Calculations on CdZnO2 in Pmn2_1, orthorhombic with PET-MAD-S 1.6 (machine-learned potential) yield a lattice thermal conductivity at room temperature, averaged over x, y and z of 9.038 W m-1 K-1 and a Tr(κL)/3 at room temperature with zero isotopic mass variance of 9.315 W m-1 K-1.
With MACE-MPA-0 (machine-learned potential), we obtain for La3Y3Hg3Mg2Al in Imm2 a volume of 28 Å^3/atom.
Experiment gives unstrained CoSi2 (Fm-3m) a plasma energy of 5.8 eV (optical). Calculations on fluorite-type cobalt disilicide (under biaxial strain of -1% in the (001) plane) with DFT (PBEsol) yield a density of states within about 0.2 eV of the Fermi energy of 0.341 states/eV per atom, a mean carrier speed at the Fermi energy of 7.476 10⁵ m/s, a free-carrier plasma energy averaged over all directions of 6.504 eV, a free-carrier plasma energy in the ab plane of 6.462 eV, a free-carrier plasma energy in the c direction of 6.587 eV and an orientation-averaged ρλ product of 9.172 10⁻¹⁶ Ω m².
With HSE12s, we obtain for HfMoS3Te in P3m1 (at 2 GPa) a computed Eg of 0.0 eV.
Calculations on Co2Al2Ge in P-3m1, trigonal with HSE12 yield a min. optical phonon freq. at Γ (imag. as negative) of 168.2 cm-1.
Calculations on MgAl2SnO6 in R3 (+1.5% biaxial strain in the (0001) plane) with r2SCAN meta-GGA yield a strain energy of 6.488 meV per atom and an average in-plane stress (tensile positive) of 6.998 GPa.
With vdW-DF-C09, we obtain for BaIr2Ru in R3m, rhombohedral (at the lattice parameters of BaIr2Ni) a density of states within about 0.2 eV of the Fermi energy of 1.214 states/eV per atom and a mean carrier speed at the Fermi energy of 2.511 10⁵ m/s.
Calculations on VCo in P2/m, monoclinic with r2SCAN+rVV10 yield a volume of 11 Å^3/atom.
Calculations on LaYBi2O4Se2 in Amm2, orthorhombic with DFT (PBEsol) yield a volume of 18 Å^3/atom.
With PET-OMat-S (machine-learned potential), we obtain for ZrTi2Pt3Si3 in P3m1 (-1% biaxial strain in the (0001) plane) a strain energy of 3.234 meV per atom and an average in-plane stress (tensile positive) of -2.960 GPa.
Calculations on MgSc2O in R-3m, rhombohedral with MACE-MPA-0 (machine-learned potential) yield a volume of 17 Å^3/atom.
Calculations on SrMn2As2 in P-3m1, trigonal with MS0 (remark: not the ground state; doubtful: it relaxed to a cell whose proportions differ from the given one's by over 8%) yield a magnetization M of 2.0 Bohr magnetons per atom.
Calculations on BaCu2HfS4 in I222, orthorhombic (ε_[100] = -1.2%, uniaxial) with PET-OMat-S (machine-learned potential) yield a strain energy of 0.618 meV per atom and an axial stress under uniaxial loading (tensile positive) of -0.692 GPa.
Calculations on HgGa4P4Te in R3m, rhombohedral with HSE06 hybrid DFT yield a volume of 23 Å^3/atom.
With HSE06 hybrid DFT, we obtain for yttrium dialuminide in P6/mmm, hexagonal (under biaxial strain of +1% in the (0001) plane) (remark: doubtful) a strain energy of 2.529 meV per atom.
With r2SCAN meta-GGA, we obtain for Pb2Ge3C in Cm, monoclinic (6 GPa) a d_max from Ge to its first coordination shell of 2.672 Å and a relative volume change of -7.756 %.